{"compound": "La8AgCu2", "space_group": "C2/m", "method": "DFT-r2SCAN", "cell length a [Å]": 18.88, "b [Å]": 5.278, "cell parameter along the c axis [Å]": 7.131, "ρ [g/cm³]": 6.622, "⟨dNN⟩ [Å]": 2.968, "β (conventional cell) [deg]": 108.2}
{"compound": "Ta3Zr2Si4 (010) surface", "space_group": "P21/c", "system": "6.8 Å film", "method": "MACE-MPA-0 (machine-learned potential)", "specific surface energy [J m⁻²]": 2.40}
{"compound": "Au2YMg (10-10) surface", "space_group": "P63/mmc", "system": "4.0 Å film", "method": "DFT (LDA)", "electronic density of states near the Fermi level (within about 0.2 eV) [states/eV per atom]": 0.684}
{"compound": "SnZnCs2Te4 (100) surface", "space_group": "I-42m", "system": "13.5 Å film", "method": "HSE12s+SOC", "calculated bandgap [eV]": 1.72}
{"compound": "Al2GaIn4As7", "space_group": "Cm", "system": "neutral vacancy on the As sublattice (site 4 of 7), 42-atom cell, from the pure elements", "method": "r2SCAN+D3(BJ)-ATM", "remark": "doubtful", "formation energy E_f [eV]": 3.06}
{"compound": "HgCd2BeTe4", "space_group": "I-42m", "method": "DFT-r2SCAN", "ρ [g/cm³]": 6.202, "⟨dNN⟩ [Å]": 2.609, "cell length a [Å]": 6.332, "cell parameter along the c axis [Å]": 12.62, "mean bond length at the Cd site for 4-fold coordination [Å]": 2.825, "mean bond length at the Hg site for 4-fold coordination [Å]": 2.869}
{"compound": "TiCsSeS2 (100) surface", "space_group": "P-1", "system": "21.5 Å film", "method": "DFT-r2SCAN", "electron affinity (EA) [eV]": 4.12}
{"compound": "SnHf6C (11-20) surface", "space_group": "R-3", "system": "8.5 Å film", "method": "DFT-PBEsol", "specific surface energy [J m⁻²]": 2.02}
{"compound": "Nb4Ta", "space_group": "I4/m", "method": "r2SCAN+SOC", "electronic density of states near the Fermi level (within about 0.4 eV) [states/eV per atom]": 1.364}
{"compound": "Rb2TcCl6", "space_group": "Fm-3m", "system": "S substituting for Cl, 1 in 24", "method": "r2SCAN+SOC", "electronic density of states near the Fermi level (within about 0.4 eV) [states/eV per atom]": 0.739}
{"compound": "chalcopyrite InCuS2", "system": "Cu-site Bi, 1 in 8", "method": "DFT-HSE06", "remark": "doubtful: it includes the strain energy of another functional's geometry", "energy of substitution [eV]": 2.78}
{"compound": "Al4Fe7Ge6", "space_group": "Im-3m", "system": "Al-site Sn, 1 in 8", "method": "DFT-PBEsol", "cell length a [Å]": 7.660, "average bond length at the dopant site (12 nearest neighbors) [Å]": 2.774, "lattice volume change on a per-atom basis [%]": 1.345}
{"compound": "RhHf5Sb2 (101) surface", "space_group": "I4/mcm", "system": "12.2 Å film", "method": "SOGGA", "WF [eV]": 3.75}
{"compound": "Al", "space_group": "P31m", "system": "In on a lattice site (site 1 of 4), 1 in 54", "method": "DFT-HSE06", "remark": "doubtful", "electronic density of states near the Fermi level (within about 0.4 eV) [states/eV per atom]": 0.404}
{"compound": "Ga6P2AsSb3", "space_group": "P1", "system": "neutral As-on-Ga antisite (site 5 of 6), 24-atom cell, from the pure elements", "method": "PET-MAD-S 1.6 (machine-learned potential)", "formation energy E_f [eV]": 1.84}
{"compound": "ScY2Mg (110) surface", "space_group": "P4mm", "system": "7.4 Å film", "method": "DFT-PBEsol", "specific surface energy [J m⁻²]": 1.08}